Computed values

crystal, method, remark, "N-H distance (broken bond, in the product) [Å]", "N-H Mayer bond order (broken bond, in the product)", Ni-N distance (new bond in the product) [Å], Ni-N Mayer bond order (new bond in the product), Ni-H distance (new bond in the product) [Å], Ni-H Mayer bond order (new bond in the product)
oxidative addition NiCl2(g) + NH3(g) → NiH(NH2)Cl2(g), ωB97X-V, "spin-contaminated; a species has a lower, rearranged form", 2.39, 0.06, 1.82, 0.94, 1.40, 0.81